Computed values

## bare monoclinic HfO2(-111), surface Hf atom (bonded to 6 O, and to O of the adsorbate; 1.3 Å below the adsorbate-free surface's top heavy atom) beside intact adsorbed CO2, coverage 0.76 per nm²
r²SCAN ΔSCF on r²SCAN+rVV10 geometries results
remark: its lab check passed, but had no case like this; less sure for a transition metal in a compound
Hf 4f7/2 core-level shift with respect to the substrate line: 0.12 eV
Hf 4f7/2 XPS shift due to initial-state effects, measured from the substrate's own peak: 0.02 eV
final-state (screening) contribution to the Hf 4f7/2 binding energy shift from the substrate line: 0.10 eV